cubic HfVMnOs intermetallic in F-43m, cubic was studied in r²SCAN, where its mean atomic volume equals 15 Å³/atom.
tetragonal Hf2TiSiO8 in I-4m2, tetragonal was studied in GGA-PBE, where its calculated minimum direct energy gap equals 3.628 eV.